a single Ir adatom on Cu(111) under 3% of biaxial compression; r2SCAN+rVV10 (remark: not checked against measurements); hopping diffusion barrier in the easiest direction 0.099 eV
single W adatom on one layer of pseudomorphic Ag on Mo(110); PBEsol (remark: not checked against measurements; the clean slab's structure differs between functionals; the added element's arrangement is assumed); hopping diffusion barrier in the easiest direction 0.393 eV; barrier for exchange with a surface atom 0.767 eV
a single Cu adatom on one layer of pseudomorphic Ag on Pt(111); PBEsol (remark: not checked against measurements; the added element's arrangement is assumed); hopping diffusion barrier in the easiest direction 0.087 eV
isolated Ru atom on Rh(111) precovered with 1/4 monolayer of I; RPBE (remark: not checked against measurements; the adatom is metastable, as it's lower once it enters or rearranges the surface; functionals disagree on its spin; the added element's arrangement is assumed); hopping diffusion barrier in the easiest direction 0.382 eV
isolated Ru adatom on V(110); r2SCAN+rVV10 (remark: this method missed its lab check on barriers; the slab's magnetism may be an artefact); hopping diffusion barrier in the easiest direction 0.346 eV
isolated Cu adatom on Ta(100); PBEsol (remark: the same calculation in r2SCAN+rVV10 missed its lab check on barriers); hopping diffusion barrier in the easiest direction 0.752 eV
single Al adatom on the Al_0.75Ge_0.25 surface alloy on Al(111) (alloyed in the top layer only); RPBE (remark: not checked against measurements; the added element's arrangement is assumed); hopping diffusion barrier in the easiest direction 0.110 eV; barrier for exchange with a surface atom 0.171 eV
a single Ir adatom on Ir(111) with Zn in a quarter of its top layer; RPBE (remark: not checked against measurements; the added element's arrangement is assumed); hopping diffusion barrier in the easiest direction 0.770 eV; barrier for exchange with a surface atom 1.147 eV
single Rh atom adsorbed on graphene; PBEsol (remark: the same calculation in r2SCAN+rVV10 missed its lab check on barriers); hopping diffusion barrier in the easiest direction 0.365 eV
single ruthenium adatom on W(110) whose surface layer is a quarter Bi; r2SCAN+rVV10 (remark: not checked against measurements; the adatom is metastable, as it's lower once it enters or rearranges the surface; it may sink or react before it hops; probably depends on the cell's size; the added element's arrangement is assumed); hopping diffusion barrier in the easiest direction 1.322 eV; barrier for exchange with a surface atom 0.128 eV
single Ir adatom on clean InP(110); PBEsol (remark: the same calculation in r2SCAN+rVV10 missed its lab check on barriers; the adatom is metastable, as it's lower once it enters or rearranges the surface; it may sink or react before it hops; it lies within the top layers, so is no ordinary adatom); hopping diffusion barrier in the easiest direction 0.606 eV; hopping diffusion barrier in the second easiest direction 2.063 eV
a single Ru adatom on Co(0001) with Ga in a quarter of its top layer; RPBE (remark: not checked against measurements; the added element's arrangement is assumed); hopping diffusion barrier in the easiest direction 0.603 eV; barrier for exchange with a surface atom 1.131 eV